Computed values

We ran OFR2 on ordered SrPbSTe₀.₂₅Se₀.₇₅ (space group R3m, rhombohedral) and found that its effective mass of electrons is 0.26 m_0.